Calculated properties

amorphous InGaZnO4, O atom (bonded to 1 In, 1 Ga and 2 Zn; 2.78 Å from the defect) at an O vacancy holding one H (charge -1; as H on metal; the missing O was bonded to 1 In and 3 Zn; nearest metals In at 1.4 Å, Zn at 2.2 Å, Zn at 2.4 Å, Zn at 3.0 Å and In at 3.2 Å) / HSE06 on r²SCAN geometries (remark: such values missed their lab check; a learned potential made the glass; metals trap two of the electrons, and in HSE06 such forms are almost never as stable as charge +1; includes a lasting rearrangement of the glass) / ¹⁷O quadrupole coupling C_Q (eQV_zz/h) 3.88 MHz